Simulation summary

* H interstitial in amorphous InGaZnO₄ (cooling rate 270 K/ps), simulation cell of 168 atoms, sample ID 2: HSE06 (relaxed in HSE06) + transition-state theory with r2SCAN prefactors (remark: a learned potential made the glass; the activation energy is too high, to judge by measurements) log₁₀ D_eff (cm² s⁻¹) at 200 °C, accounting for trapping in charge state -1, with the Fermi level at the conduction-band minimum -17.7, log₁₀ D_eff (cm² s⁻¹) at 400 °C, accounting for trapping in charge state -1, with the Fermi level at the conduction-band minimum -12.7
* TiSi₂ (space group #70), suspended 0.56 nm diameter [001]-oriented nanowire, a < b < c setting, 15 atoms per wire unit cell, composition Ti₅Si₁₀, T = 300 K, transport along the wire axis: DFT-r2SCAN (remark: not checked against measurements; partly reconstructed from the ideal cut; magnetic here, unlike the bulk, perhaps spuriously; gapped, so only thermal carriers conduct and the value is very unsure) ballistic conductance Gb 0.0258 G₀, conductance per unit cross-section in the ballistic limit 0.0081 ×10¹⁵ S/m², ratio of ballistic conductance per cross-sectional area to that of the bulk 0.0152, (σ/τ)/(σ/τ)_bulk at equal constant τ 0.0027
* MeOH adsorbed on Si(100)-(2×1), with one OH and one H on each dimer, and every OH on the same side of the row, molecular adsorbate, areal density 0.85 nm⁻²: rev-vdW-DF2//r2SCAN+rVV10 (remark: not checked against measurements) adsorption energy E_ads (negative = exothermic) -0.74 eV
* dissociation of adsorbed CCO into adsorbed C2 and O on Ir(211): harmonic transition-state theory on r2SCAN+rVV10//rev-vdW-DF2 (remark: the same calculation in rev-vdW-DF2 missed its lab check on barriers) log10 k_fwd (s⁻¹) at 200 °C -5.3, log10 k_fwd (s⁻¹) at 300 °C -2.2, log10 k_fwd (s⁻¹) at 400 °C 0.1, 300 °C reverse rate constant per site at unit coverages, log10(k/s⁻¹) -6.4
* a-Ta₂O₅ slab with 4.7 surface OH per nm², reaction O-H* + HfCpCl3 → O-Hf(C5H5)Cl2* + HCl (HfCpCl3 = trichloro(cyclopentadienyl)hafnium), A = 1.27 nm² per cell: r2SCAN+rVV10 (remark: one patch of a glass that a learned potential made; other bonds change too; the slab has a lower form) dTS(H–Cl) of the bond formed in the reaction 1.48 angstrom, dTS(Hf–O) of the bond formed in the reaction 1.96 angstrom, O–H separation at the saddle point for the bond that breaks 1.32 angstrom, Hf–Cl separation at the saddle point for the bond that breaks 3.50 angstrom, lower limit on the imaginary-mode wavenumber at the TS 360 1/cm, ZPE correction to ETS (reference: separated reactants) -0.11 eV
* the reaction Ru(Me-amd)(CO)2* → Ru(Me-amd)(CO)* + CO* on Ru/Si-terminated CsCl-type RuSi(110), Me-amd: N,N'-dimethylacetamidinate: rev-vdW-DF2 (remark: this method missed its lab check) activation barrier relative to the adsorbed reactant 0.82 eV
* Ti₂Ga₃ (space group #83), r2SCAN-optimized geometry: DFT-r2SCAN specific Sharvin conductance, (001) plane 0.394 ×10¹⁵ S/m², specific Sharvin conductance, (100) plane 0.507 ×10¹⁵ S/m², specific Sharvin conductance, (110) plane 0.508 ×10¹⁵ S/m², specific Sharvin conductance, (101) plane 0.454 ×10¹⁵ S/m², specific Sharvin conductance, (111) plane 0.469 ×10¹⁵ S/m²
* corundum (Al₂O₃), substitutional sulfur impurity at the oxygen site (S_O), charge state 0, defect concentration 1×10²⁰ cm⁻³, T = 300 K, within the RTA: PBEsol (partly with r2SCAN force constants) + T-matrix and Boltzmann transport (remark: the same calculation in r2SCAN missed its lab check) vibrational frequency below which modes carry 50% of the phonon heat flux 4.3 THz, phonon mean free path ℓ at which the normalised accumulated κ is 50% 59 nm
* aqueous-phase reaction of F⁻ with SiH₂(OH)-SiH₃ (Si cluster model) that breaks the Si-Si bond, microsolvated by 3 extra waters, 1 mol/L etchant, associative route: LC-ωPBE-D3(BJ)/SMD//B3LYP-D4 (remark: this method missed its lab check; the change with temperature is unreliable) log10(k_Eyring/s⁻¹) per bond at 80 °C with 1 mol/L etchant 1.0
* the reaction Zn(C2H5)2F* + MoOF3* → MoO(C2H5)F3* + Zn(C2H5)F* on Mo(110): r2SCAN+rVV10//rev-vdW-DF2 (remark: this method puts whole depositions too far uphill; a bond is so stretched that an adsorbate may be little more than its pieces) energy of reaction with all species adsorbed separately -0.05 eV
* NH2NH adsorbed on Rh(111) precovered with 9.9 F per nm², 1.01 nm² cell: rev-vdW-DF2 (remark: this method missed its lab check on clean surfaces) formation energy relative to NH₃(g) and H₂(g) -0.35 eV, ΔΔE_ads vs. clean surface (positive = weaker binding) -0.79 eV
* aqueous [Ce(C2H4NO2)2(H2O)5]⁺, tricapped trigonal prismatic, doublet, ligand bound by 2 amine N and 2 carboxyl O; ligand, in any protonation state: glycinate: ωB97M-V/SMD//B3LYP-D4 with no outer waters HOMO energy -8.590 eV, LUMO eigenvalue (state may have diffuse character) 0.377 eV, solvation free energy (continuum model) -503.7 kJ/mol, μ about the COM 13.68 D